First-principles data

| formula | system | method | remark | result |
|---|---|---|---|---|
| NH-terminated TiN(111) (1 ML of NH on the sites of the next N layer) | surface Ti atom (bonded to 3 N, and to 2 F of the adsorbate; 1.0 Å above the adsorbate-free surface's top heavy atom) beside reacted XeF2 (split into Xe (with no bond to the surface) and 2 × F (on Ti)), adsorption density 1.08 nm⁻² | r2SCAN ΔSCF on r2SCAN+rVV10 geometries | its lab check passed, but had no case like this; an idealized termination; its calibration, in a metal, may not carry over; other products may be lower | Ti 2p3/2 binding energy (referenced to the Fermi level, calibrated to one measured line) 456.28 eV |
| bare, unpassivated (001) surface of the C54 polymorph of TiSi₂ | surface Ti atom (bonded to 7 Si, and to N of the adsorbate; 0.3 Å above the adsorbate-free surface's top heavy atom) beside intact adsorbed W(NtBu)2(NMe2)2, adsorption density 0.64 nm⁻² | RPBE ΔSCF on r2SCAN+rVV10 geometries | its lab check passed, but had no case like this; the thin slab distorts; the surface is metastable, as it has a lower form; partly dissociated, with a bond stretched by over 18%; its calibration, in a metal, may not carry over; a bond of the surface opens | Ti 2p3/2 binding energy (referenced to the Fermi level, calibrated to one measured line) 454.13 eV |
| (001)-oriented anatase TiO₂ after surface hydroxylation (4.7 × 10¹⁴ terminal OH groups/cm²) | surface Ti atom (bonded to 5 O, and to O of the adsorbate; 1.5 Å below the adsorbate-free surface's top heavy atom) beside intact adsorbed BuPO3H2, adsorption density 0.78 nm⁻² | PBEsol ΔSCF on r2SCAN+rVV10 geometries | its lab check passed, but had no case like this; the real surface's full reconstruction is left out; its calibration, in a metal, may not carry over; less sure for a transition metal in a compound | Ti 2p3/2 binding energy (referenced to the vacuum level of the adsorbate-free surface, calibrated to one measured line) 463.17 eV |